First-principles data

cupric oxide (CuO), isolated sheet
functional: DFT (PBEsol)
WF: 4.99 eV

molybdenum ditelluride (MoTe<sub>2</sub>), isolated sheet
functional: PBE+rVV10L
WF: 4.46 eV

PdNb<sub>2</sub>S<sub>6</sub>, isolated sheet
functional: DFT (PBEsol)
WF: 5.73 eV

ZrSnSe<sub>4</sub>, isolated sheet
functional: PBE+SOC
WF: 6.02 eV